Calculated properties

amorphous SiO2 with an areal OH density of 4.1 groups/nm², reaction O-H* + Si(OMe)4 → O-Si(OMe)3* + MeOH (first ligand exchange), 1.45 nm² cell | r2SCAN+rVV10 (remark: this method missed its lab check on barriers; a higher saddle may lie on the way; one patch of a glass that a learned potential made) | activation barrier from the adsorbed state: 1.25 eV | transition-state energy relative to the separated reactants: -0.02 eV | Eb,rev referenced to the adsorbed products: 0.88 eV